Simulation summary

PBEsol + Boltzmann transport with a constant mean free path gives hexagonal CaHgPb (P63/mmc) (after r2SCAN structural relaxation) (remark: the same calculation in r2SCAN missed its lab check) an ordinary low-field Hall coefficient RH for B ∥ a at 295 K (negative for electrons) of -1.50 ×10⁻¹⁰ m³/C, a low-field ordinary RH (295 K, H ∥ c) of -5.41 ×10⁻¹⁰ m³/C and a directionally averaged low-field Hall coefficient R0 at T = 295 K of -2.80 ×10⁻¹⁰ m³/C. HSE06 + Boltzmann transport with a constant relaxation time gives L12 LaPb3 (after r2SCAN structural relaxation) (remark: the same calculation in r2SCAN missed its lab check on Hall coefficients for a constant mean free path; the mean Hall coefficient's sign depends on the scattering that is assumed) an ordinary low-field Hall coefficient RH at 295 K (negative for electrons) of 0.095 ×10⁻¹⁰ m³/C. r2SCAN + Boltzmann transport with a constant relaxation time predicts that WC-type ZrTe (after r2SCAN structural relaxation) (remark: this method missed its lab check on Hall coefficients for a constant mean free path; its Fermi surface is small, so slight doping could change this greatly; a component's sign depends on the scattering that is assumed) has an ordinary low-field Hall coefficient RH for B ∥ a at 295 K (negative for electrons) of 438 ×10⁻¹⁰ m³/C, a low-field ordinary RH (295 K, H ∥ c) of 194 ×10⁻¹⁰ m³/C and a directionally averaged low-field Hall coefficient R0 at T = 295 K of 357 ×10⁻¹⁰ m³/C. r2SCAN + Boltzmann transport with a constant relaxation time predicts that hexagonal La10Si8O3 (P6/mmm) (after r2SCAN structural relaxation) (remark: this method missed its lab check on Hall coefficients for a constant mean free path) has an ordinary low-field Hall coefficient RH for B ∥ a at 295 K (negative for electrons) of -0.248 ×10⁻¹⁰ m³/C, a low-field ordinary RH (295 K, H ∥ c) of -7.37 ×10⁻¹⁰ m³/C and a directionally averaged low-field Hall coefficient R0 at T = 295 K of -2.62 ×10⁻¹⁰ m³/C. PBEsol + Boltzmann transport with a constant relaxation time predicts that HfNiGa (P-62m) (r2SCAN structure) (remark: the same calculation in r2SCAN missed its lab check on Hall coefficients for a constant mean free path; may not be converged; so anisotropic that a polycrystal's value can lie far from the mean; numerically unsure, as it hardly conducts in one direction) has an ordinary low-field Hall coefficient RH for B ∥ a at 295 K (negative for electrons) of -0.355 ×10⁻¹⁰ m³/C, a low-field ordinary RH (295 K, H ∥ c) of 14.4 ×10⁻¹⁰ m³/C and a directionally averaged low-field Hall coefficient R0 at T = 295 K of 4.57 ×10⁻¹⁰ m³/C. HSE06 + Boltzmann transport with a constant relaxation time predicts that pyrite-type CuS2 (after r2SCAN structural relaxation) (remark: the same calculation in r2SCAN missed its lab check on Hall coefficients for a constant mean free path) has an ordinary low-field Hall coefficient RH at 295 K (negative for electrons) of 2.69 ×10⁻¹⁰ m³/C. LAK + Boltzmann transport with a constant relaxation time gives antiperovskite Ti3AlN (after r2SCAN structural relaxation) (remark: the same calculation in r2SCAN missed its lab check on Hall coefficients for a constant mean free path; the lattice has imaginary phonons at 295 K in one or more functionals) an ordinary low-field Hall coefficient RH at 295 K (negative for electrons) of 6.63 ×10⁻¹⁰ m³/C. r2SCAN with spin–orbit coupling + Boltzmann transport with a constant relaxation time predicts that orthorhombic HfGa (Pbcm) (structure relaxed with r2SCAN, axes chosen so that a > b > c) (remark: the same calculation in r2SCAN missed its lab check on Hall coefficients for a constant mean free path; so anisotropic that a polycrystal's value can lie far from the mean) has an ordinary low-field Hall coefficient RH for B ∥ a at 295 K (negative for electrons) of -5.82 ×10⁻¹⁰ m³/C, a low-field ordinary Hall constant at 295 K for a field applied along the b direction (positive if hole-like) of 1.99 ×10⁻¹⁰ m³/C, a low-field ordinary RH (295 K, H ∥ c) of -2.56 ×10⁻¹⁰ m³/C and a directionally averaged low-field Hall coefficient R0 at T = 295 K of -2.13 ×10⁻¹⁰ m³/C. PBEsol + Boltzmann transport with a constant relaxation time predicts that hexagonal HfOsGe (P-62m) (after r2SCAN structural relaxation) (remark: the same calculation in r2SCAN missed its lab check on Hall coefficients for a constant mean free path; a component's sign depends on the scattering that is assumed; so anisotropic that a polycrystal's value can lie far from the mean) has an ordinary low-field Hall coefficient RH for B ∥ a at 295 K (negative for electrons) of 0.631 ×10⁻¹⁰ m³/C, a low-field ordinary RH (295 K, H ∥ c) of -19.5 ×10⁻¹⁰ m³/C and a directionally averaged low-field Hall coefficient R0 at T = 295 K of -6.09 ×10⁻¹⁰ m³/C. r2SCAN with spin–orbit coupling + Boltzmann transport with a constant mean free path gives Zr2Al3 (Fdd2) (r2SCAN structure, axes c < a < b) (remark: the same calculation in r2SCAN missed its lab check; so anisotropic that a polycrystal's value can lie far from the mean) an ordinary low-field Hall coefficient RH for B ∥ a at 295 K (negative for electrons) of 4.70 ×10⁻¹⁰ m³/C, a low-field ordinary Hall constant at 295 K for a field applied along the b direction (positive if hole-like) of 2.52 ×10⁻¹⁰ m³/C, a low-field ordinary RH (295 K, H ∥ c) of 6.67 ×10⁻¹⁰ m³/C and a directionally averaged low-field Hall coefficient R0 at T = 295 K of 4.63 ×10⁻¹⁰ m³/C. r2SCAN + Boltzmann transport with a constant mean free path gives triclinic PbPt2O4 (P-1) (r²SCAN geometry, a < b < c setting) (remark: this method missed its lab check; the bands' parts of the mean Hall coefficient nearly cancel, so unequal scattering could change even its sign; so anisotropic that a polycrystal's value can lie far from the mean) a directionally averaged low-field Hall coefficient R0 at T = 295 K of 2.38 ×10⁻¹⁰ m³/C. r2SCAN with spin–orbit coupling + Boltzmann transport with a constant mean free path predicts that orthorhombic LaRhGe2 (Cmcm) (crystal structure from r2SCAN, cell edges c, a, b in order of increasing length) (remark: the same calculation in r2SCAN missed its lab check; a component's sign depends on the scattering that is assumed; so anisotropic that a polycrystal's value can lie far from the mean) has an ordinary low-field Hall coefficient RH for B ∥ a at 295 K (negative for electrons) of 4.07 ×10⁻¹⁰ m³/C, a low-field ordinary Hall constant at 295 K for a field applied along the b direction (positive if hole-like) of -0.229 ×10⁻¹⁰ m³/C, a low-field ordinary RH (295 K, H ∥ c) of 1.68 ×10⁻¹⁰ m³/C and a directionally averaged low-field Hall coefficient R0 at T = 295 K of 1.84 ×10⁻¹⁰ m³/C.